DFT (PBEsol) predicts that CdGa3 in Cmmm (-1% uniaxial strain along [010]) has a calculated band gap of 0.00 eV.